* HfGe (Fm-3m): DFT (PBEsol) (remark: without LO-TO splitting) highest phonon wavenumber at q = 0 (without LO–TO splitting) 228 cm^-1